{"formula": "ReRh2", "sg": "Cmcm, No. 63", "xc": "AM05", "volume [Å³ per atom]": 14}